{"formula": "YAl₄GaN₆", "sg": "C2, No. 5", "xc": "GGA-PBE", "avg. distance from Al to its 6 NNs [angstrom]": 2.103}
{"formula": "BiCrS₂Br₂", "sg": "Pmm2, No. 25", "case": "2D sheet, 1 layer thick", "xc": "rev-vdW-DF2", "spin polarisation near the Fermi level [%]": 99.99, "largest on-site spin moment [μB]": 2.952}
{"formula": "InGa2As3", "sg": "P3m1", "case": "(11-20) surface, 8.2 Å film", "xc": "optB88-vdW", "theoretical band gap [eV]": 1.1}
{"formula": "CdZnSeTe", "sg": "R3m, No. 160", "case": "(112̄0) facet, 10.5 Å thick", "xc": "GGA-PBE", "theoretical band gap [eV]": 1.3}
{"formula": "hexagonal diamond Si", "case": "(112̄0) facet, 5.7 Å thick hydrogen-passivated film", "xc": "HSE06 hybrid DFT", "IP [eV]": 5.7}
{"formula": "MoSeTe", "sg": "P63mc", "case": "sheet, 1 layer", "xc": "r2SCAN meta-GGA", "theoretical Eg^dir [eV]": 1.480}
{"formula": "L11 PtCu", "sg": "R-3m", "case": "(10-10) surface, 4.7 Å film", "xc": "GGA-PBE", "DOS within ~0.2 eV of EF [states/eV per atom]": 0.923}
{"formula": "α-cristobalite GeO2", "sg": "P41212", "case": "(001) surface, 7.3 Å film", "xc": "GGA-PBE", "average nearest-neighbor distance ⟨dNN⟩ [angstrom]": 1.727, "slab thickness between the outermost nuclei [angstrom]": 6.856, "min. internuclear distance [angstrom]": 1.639}